Calculated properties

## Bi1 Cu1 S2 in Fdd2, (010) surface plane, film thickness 9.7 Å
r²SCAN+D4 results
remark: doubtful: the cells may differ in a second way, such as a distortion that only some of them made, so their differences needn't come from the stated change
electron affinity: 3.78 eV

## ordered Al0.8In0.2As0.4Sb0.6 in Cm
vdW-DF2 results
remark: doubtful: it includes the strain energy of another functional's geometry
energy of mixing from In5As2Sb3 and Al5As2Sb3 in the Cm structure: 7.373 meV/atom

## In1 Mg1 Pd1 Ti1 in P4mm
N12 results
density of states within about 0.4 eV of the Fermi level: 0.833 states/eV per atom

## Nb2 O8 Ta1 V1 in P2/m, scandium-on-niobium substitution, 1 out of 4
HSE results
substitution energy: -3.82 eV

## PtS in P42/m, Ir substituting for Pt (site 1 of 3), 1 in 16
HSE results
theoretical widest gap near the Fermi level: 1.139 eV
theoretical gap between filled and empty levels: 1.139 eV
net spin moment of the cell: 1 μB
largest spin moment on one atom: 0.674 μB
lab value: undoped PtS (P42/mmc): band gap = 0.64 eV (thermal gap)

## Al1 Pd2 Pt1 in I4/mcm, (101) surface plane, film thickness 4.4 Å
GGA-PBEsol results
surface energy: 1.81 J/m²

## Cd1 Cl6 Sn1 in R-3, neutral tin interstitial, 32-atom simulation cell
HSE results
theoretical widest gap near the Fermi level: 1.782 eV
theoretical gap between filled and empty levels: 1.782 eV

## Pt1 Sc2 Sn1 in P21/m
HSE results
theoretical band gap: 0.00 eV

## copper germanium telluride in Cm, silicon-on-tellurium substitution (next to 2 Cu and 2 Ge), 1 out of 15
GGA-PBEsol results
lattice constant a: 7.242 Å
lattice constant b: 12.45 Å
lattice constant c: 4.192 Å
mean distance from the doped site to its 4 nearest neighbours: 2.368 Å
change in volume per atom: -2.272 %

## Pd1 Zn8 in I4/mmm
r²SCAN results
density of states within about 0.2 eV of the Fermi level: 0.211 states/eV per atom

## Ga1 Ni8 Y3 in Cm, neutral antisite gallium on the yttrium sublattice (next to 1 Ga, 12 Ni and 3 Y), 36-atom simulation cell
DFT-LDA results
density of states within about 0.4 eV of the Fermi level: 0.813 states/eV per atom

## Nb2 S8 Ta1 W1 in Imm2, neutral niobium vacancy, 24-atom simulation cell, with respect to the elemental phases
r²SCAN+D3(BJ)-ATM results
formation energy: 6.08 eV

## Pt1 Ti3 in Pm-3n, gallium-on-titanium substitution, 1 out of 24
HSE results
density of states within about 0.4 eV of the Fermi level: 0.757 states/eV per atom

## Be1 Hg1 S2 in R3m
DFT-LDA results
hole mass (harmonic mean over directions): 0.295 m_e

## Mo2 Nb3 W1 in Cmmm, neutral niobium vacancy (next to 4 Nb and 4 W), 24-atom simulation cell, with respect to the elemental phases
PET-OMat-S (machine-learned potential) results
formation energy: 3.46 eV

## B1 P1 Ru2 Y1 in Cmcm
r²SCAN results
density of states within about 0.4 eV of the Fermi level: 0.500 states/eV per atom